First-principles data

ScInAl2O6 (space group P-3m1, #164) / MACE-MPA-0 (machine-learned potential) (remark: without LO-TO splitting) / ω_max(Γ): 738 1/cm
LiHfPdGa (space group F-43m, #216) / GGA-PBEsol (remark: without LO-TO splitting) / ω_max(Γ): 401 1/cm
AsNS2F6 (space group C2/m), at 1.5 GPa / HSE06+D3(BJ) (remark: without LO-TO splitting) / ω_max(Γ): 1580 1/cm
IrAgCuAl (space group F-43m, #216) / GGA-PBEsol (remark: without LO-TO splitting) / ω_max(Γ): 283 1/cm
chalcopyrite CuInTe2, biaxially strained by -1.5% in the (110) plane / GGA-PBEsol (remark: without LO-TO splitting) / ω_max(Γ): 187 1/cm
NbMoPd (space group P4/nmm, #129) / GGA-PBEsol (remark: without LO-TO splitting) / ω_max(Γ): 264 1/cm
B2 RhAl (space group Pm-3m, #221), biaxially strained by -1% in the (110) plane / r²SCAN (remark: without LO-TO splitting) / ω_max(Γ): 311 1/cm
LaLuNb2O8 (space group Cm, #8), biaxially strained by +2% in the (001) plane / r²SCAN (remark: without LO-TO splitting) / ω_max(Γ): 862 1/cm